Calculated properties

Task: estimate the result of a mean-field microkinetic model on r2SCAN+rVV10//rev-vdW-DF2 (worse than guessing on published processes) for thermal ALD of ScSi with consecutive ScI3, SiCl4 and H2 exposures on Sc/Si-terminated ScSi(010), axis setting c < a < b (doses: 10 Pa for 2 s then 100 Pa for 10 s then 100 Pa for 10 s, with 5 s purges) (remark: this model missed its lab check; the model has no silicide that is richer in Si; saturation is unsure, as dense layers rebuild the surface; no growth of ScSi, with solid ScCl3 favoured; that may be false, as this functional puts deposition too far uphill).
Answer: net Sc GPC at 100 °C 0.00 atoms/nm², net Sc GPC at 200 °C 0.00 atoms/nm² and net Sc GPC at 300 °C 0.00 atoms/nm²